DFT results

InCl3 on the bare molybdenum (110) surface, coverage 0.89 per nm², reacted: split into In (on Mo) and 3 × Cl (on Mo), 3 In-Cl bonds opened / rev-vdW-DF2 / shortest interfacial In-Mo bond, adsorbate In to substrate Mo: 2.83 Å